First-principles data

Crystal, Symmetry, System, Theory, Result
YGaSn, "P-62m, hexagonal", -, PET-OMAD-S (machine-learned potential), minimum optical phonon frequency ω_min at the Γ point (imaginary modes negative) 43.25 1/cm
Ge5Si2C3, "Cm, monoclinic", at 8 GPa, r2SCAN meta-GGA, mean atomic volume 13 A^3/atom
ordered Mg0.5Zn0.5Sc2O4, "F-43m, cubic", +1.2% uniaxial strain along [001], r2SCAN meta-GGA, mean atomic volume 12 A^3/atom
KCuCl3, "Pm-3m, cubic", on the lattice of KCdCl3, optB88-vdW, density of states N(E) averaged over approximately E_F ± 0.2 eV 0.533 states/eV per atom; maximum local spin moment 0.000 μ_B